Q: What does ωB97X-D3(BJ) give for the gas-phase oxidative addition RhCp(CO) + SiH4 → RhH(SiH3)Cp(CO)?
A: The Hirshfeld charge of Rh in the first reactant is 0.22 e, the Si–H interatomic distance for the bond undergoing reaction in the second reactant is 1.48 Å, the Si-H Mayer BO (reacting bond, reactant 2) is 0.96 and the q_Hirshfeld(Si) in reactant 2 is 0.29 e.

Q: What does ωB97X-D3(BJ) give for the gas-phase oxidative-addition pathway from Rh(CH2CHCH2)(CO)2 + HI to RhH(CH2CHCH2)I(CO)2?
A: The Hirshfeld charge of Rh in the first reactant is 0.16 e, the I–H interatomic distance for the bond undergoing reaction in the second reactant is 1.61 Å, the I-H Mayer BO (reacting bond, reactant 2) is 0.99 and the q_Hirshfeld(I) in reactant 2 is -0.06 e.

Task: estimate the ωB97X-D3(BJ) result for the gas-phase oxidative addition Rh(C2H4)Cp + NH3 → RhH(C2H4)(NH2)Cp.
Answer: Hirshfeld charge of Rh in the first reactant 0.31 e, N–H interatomic distance for the bond undergoing reaction in the second reactant 1.01 Å, N-H Mayer BO (reacting bond, reactant 2) 1.00 and q_Hirshfeld(N) in reactant 2 -0.33 e

Task: estimate the ωB97X-D3(BJ) result for the gas-phase oxidative addition Rh(acac)(CO) + CH3CH2I → Rh(C2H5)(acac)I(CO) (acac: acetylacetonate).
Answer: Hirshfeld charge of Rh in the first reactant 0.26 e, C–I interatomic distance for the bond undergoing reaction in the second reactant 2.13 Å, C-I Mayer BO (reacting bond, reactant 2) 1.03 and C Hirshfeld charge (reaction site, second reactant) -0.08 e

Q: What does ωB97X-D3(BJ) give for the gas-phase oxidative addition Rh(C2H4)(acac) + HCl → RhH(C2H4)(acac)Cl (acac: acetylacetonate)?
A: The Hirshfeld charge of Rh in the first reactant is 0.33 e, the Cl–H interatomic distance for the bond undergoing reaction in the second reactant is 1.28 Å, the Cl-H Mayer BO (reacting bond, reactant 2) is 0.99 and the q_Hirshfeld(Cl) in reactant 2 is -0.13 e.

Task: estimate the ωB97X-D3(BJ) result for the gas-phase oxidative addition Rh(C2H4)(acac) + Si2H6 → Rh(C2H4)(SiH3)2(acac) (acac: acetylacetonate).
Answer: Hirshfeld charge of Rh in the first reactant 0.33 e, interatomic distance of the second reactant's Si–Si bond involved in the reaction 2.33 Å, bond order (Mayer) of the second reactant's Si-Si bond involved in the reaction 0.95 and Si Hirshfeld charge (reaction site, second reactant) 0.2 e

Q: What does ωB97X-D3(BJ) give for the gas-phase oxidative addition RhCp(CO) + CH4 → RhH(CH3)Cp(CO)?
A: The Hirshfeld charge of Rh in the first reactant is 0.22 e, the C–H interatomic distance for the bond undergoing reaction in the second reactant is 1.10 Å, the C-H Mayer BO (reacting bond, reactant 2) is 1.00 and the q_Hirshfeld(C) in reactant 2 is -0.17 e.

Task: estimate the ωB97X-D3(BJ) result for the gas-phase oxidative addition Rh(C2H4)2(acac) + H2 → RhH2(C2H4)2(acac) (acac: acetylacetonate).
Answer: Hirshfeld charge of Rh in the first reactant 0.36 e, interatomic distance of the second reactant's H–H bond involved in the reaction 0.76 Å and bond order (Mayer) of the second reactant's H-H bond involved in the reaction 1.00